First-principles data

According to DFT-PBEsol, wurtzite GaN with Ca on 33.3% of the cation sites and Ta on 16.7% of the cation sites (stress-free, one quasi-random Ga24Ca16Ta8N48 cell, single domain) (remark: not checked against measurements) has an elastic constant C11 of 153 GPa, an elastic constant C12 of 82 GPa, an elastic constant C13 of 68 GPa, an elastic constant C33 of 97 GPa and an elastic constant C44 of 43 GPa. According to DFT (LDA), wurtzite GaN with Sb on 25% of the cation sites (stress-free, one quasi-random Ga36Sb12N48 cell, single domain) (remark: not checked against measurements; the gap is narrow, which makes responses unsure) has an elastic constant C11 of 234 GPa, an elastic constant C12 of 111 GPa, an elastic constant C13 of 106 GPa, an elastic constant C33 of 280 GPa and an elastic constant C44 of 70 GPa. According to DFT-HSE06, Hf0.5Zr0.5O2:La (Pca2₁, 6.25% cation-site substitution, 1.56% of O sites vacant for charge balance) (stress-free, one quasi-random Hf15Zr15La2O63 cell, single domain, axis 1 the long one and 3 along the polarization as counted from fluorite) (remark: not checked against measurements) has an elastic constant C11 of 328 GPa, an elastic constant C22 of 374 GPa, an elastic constant C33 of 377 GPa, an elastic constant C23 of 124 GPa, an elastic constant C13 of 98 GPa and an elastic constant C12 of 126 GPa. At the r2SCAN+rVV10 level, wurtzite AlN with Sc on 41.7% of the cation sites ((0001) film at +2% biaxial strain, one quasi-random Al28Sc20N48 cell, single domain) (remark: not checked against measurements) shows an elastic constant C11 of 288 GPa, an elastic constant C12 of 151 GPa, an elastic constant C13 of 137 GPa, an elastic constant C33 of 125 GPa and an elastic constant C44 of 122 GPa. According to DFT-r2SCAN, wurtzite GaN with 25% Sc on the cation sublattice (stress-free, one quasi-random Ga36Sc12N48 cell, single domain) (remark: not checked against measurements) has an elastic constant C11 of 300 GPa, an elastic constant C12 of 138 GPa, an elastic constant C13 of 117 GPa, an elastic constant C33 of 270 GPa and an elastic constant C44 of 82 GPa. According to DFT-r2SCAN, wz-AlN:Zn,V with 8.33% Zn and 4.17% V as percentages of all cation sites (stress-free, one quasi-random Al42Zn4V2N48 cell, single domain) (remark: not checked against measurements) has an elastic constant C11 of 379 GPa, an elastic constant C12 of 136 GPa, an elastic constant C13 of 108 GPa, an elastic constant C33 of 359 GPa and an elastic constant C44 of 112 GPa. According to DFT (LDA), wurtzite AlN with In on 4.17% of the cation sites (stress-free, one quasi-random Al46In2N48 cell, single domain) (remark: not checked against measurements) has an elastic constant C11 of 386 GPa, an elastic constant C12 of 142 GPa, an elastic constant C13 of 111 GPa, an elastic constant C33 of 367 GPa and an elastic constant C44 of 111 GPa. At the DFT-PBEsol level, wz-AlN:Zn,Si with 16.7% Zn and 16.7% Si as percentages of all cation sites ((0001) film at -1% biaxial strain, one quasi-random Al32Zn8Si8N48 cell, single domain) (remark: not checked against measurements) shows an elastic constant C11 of 377 GPa, an elastic constant C12 of 147 GPa, an elastic constant C13 of 108 GPa, an elastic constant C33 of 388 GPa and an elastic constant C44 of 97 GPa. According to r2SCAN+rVV10, charge-compensated Al/Ge co-doped polar orthorhombic HfO2 (Pca2_1) with Al on 12.5% and Ge on 6.25% of cation sites and vacancies on 3.12% of O sites (stress-free, one quasi-random Hf26Al4Ge2O62 cell, single domain, axis 1 the long one and 3 along the polarization as counted from fluorite) (remark: not checked against measurements; the polar phase is strongly distorted) has an elastic constant C11 of 278 GPa, an elastic constant C22 of 377 GPa, an elastic constant C33 of 373 GPa, an elastic constant C23 of 132 GPa, an elastic constant C13 of 88 GPa and an elastic constant C12 of 122 GPa. According to DFT (LDA), wurtzite GaN with Ca on 4.17% of the cation sites and Zr on 4.17% of the cation sites (stress-free, one quasi-random Ga44Ca2Zr2N48 cell, single domain) (remark: not checked against measurements) has an elastic constant C11 of 329 GPa, an elastic constant C12 of 139 GPa, an elastic constant C13 of 110 GPa, an elastic constant C33 of 343 GPa and an elastic constant C44 of 86 GPa. According to DFT (LDA), wurtzite AlN with Mg on 16.7% of the cation sites and Ta on 8.33% of the cation sites ((0001) film at +1% biaxial strain, one quasi-random Al36Mg8Ta4N48 cell, single domain) (remark: not checked against measurements) has an elastic constant C11 of 319 GPa, an elastic constant C12 of 128 GPa, an elastic constant C13 of 117 GPa, an elastic constant C33 of 239 GPa and an elastic constant C44 of 104 GPa. At the DFT (LDA) level, Al- and W-codoped o-Hf0.5Zr0.5O2 (Pca2₁), Al at 6.25% and W at 3.12% of the cation sublattice (stress-free, one quasi-random Zr15Hf14Al2WO64 cell, single domain, axis 1 the long one and 3 along the polarization as counted from fluorite) (remark: not checked against measurements) shows an elastic constant C11 of 370 GPa, an elastic constant C22 of 392 GPa, an elastic constant C33 of 383 GPa, an elastic constant C23 of 133 GPa, an elastic constant C13 of 115 GPa and an elastic constant C12 of 145 GPa.